Simulation summary

Zn4Al3 in P63/m, neutral Zn vacancy (next to 3 Al and 9 Zn), 28-atom cell, Al-rich
functional: GGA-PBEsol
remark: doubtful
formation enthalpy: 0.29 eV

tetragonal Mg8LaZn4 in I4/mmm
functional: r²SCAN+SOC
remark: doubtful
average DOS within approximately ±0.4 eV of the Fermi level: 0.324 states/eV per atom

trigonal Rh2Co3Ni in P3m1
functional: GGA-PBEsol
average DOS within approximately ±0.2 eV of the Fermi level: 1.199 states/eV per atom
spin polarisation near the Fermi level: -19.06 %
shear modulus (VRH average): 116.6 GPa
VRH Young's modulus: 302.2 GPa
C11: 427.2 GPa
C12: 178.3 GPa

tetragonal ordered LaIn0.2Al0.8 in P4/mmm, thallium-for-aluminum substitution (site 2 of 2), substituted fraction x = 1/16
functional: GGA-PBEsol
average DOS within approximately ±0.4 eV of the Fermi level: 0.614 states/eV per atom

rhombohedral Cu2Al5 in R-3m, tin-for-aluminum substitution (next to 12 Al), substituted fraction x = 1/35
functional: r²SCAN
unit cell dimension a: 2.799 Å
c lattice constant: 45.43 Å
mean dopant–neighbour distance over the 12 closest atoms: 2.893 Å
change in average atomic volume: 1.451 %

cubic TiAl12 in Im-3, (001) surface plane, thickness t = 7.6 Å
functional: MS1
E_vac − E_F: 4.15 eV

InGa7P2As6 in Cmm2, Sb substituting for As (site 3 of 3), 1 in 12
functional: r²SCAN
unit cell dimension a: 8.060 Å
b: 8.062 Å
c lattice constant: 11.38 Å
mean dopant–neighbour distance over the 4 closest atoms: 2.585 Å
change in average atomic volume: 1.557 %

trigonal HfPd2O6 in P-31m
functional: SevenNet-0 (machine-learned potential)
average volume per atom: 11.7 Å³/atom

hexagonal Fe2Co19Pd9 in P-62m, pair in the middle configuration
functional: GGA-PBEsol
average DOS within approximately ±0.4 eV of the Fermi level: 0.981 states/eV per atom
spin polarisation near the Fermi level: -59.44 %
total spin moment m_s of the cell: 40.65 μB
maximum spin magnetic moment on a single atom: 2.930 μB
pair binding energy (negative = bound): 0.013 eV

cubic NbRhNi4 in F-43m
functional: r²SCAN
unit cell dimension a: 6.598 Å

K2NiF4-type Sr2HfO4
functional: HSE06
theoretical E_gap: 5.25 eV

NbV3Mo2Si2 in Pmm2
functional: PET-OMat-S (machine-learned potential)
heat of formation: -0.40 eV/atom